orthorhombic strontium manganese oxide (Sr2Mn2O5) (Pbam), no spin by LDA+U (remark: doubtful: it includes the strain energy of another functional's geometry) → ΔE vs. FM start 3091 meV per Mn atom
orthorhombic MnCdB4H16 (Cmm2) by HSE06 hybrid DFT → total magnetic moment per atom 0.23 μ_B/atom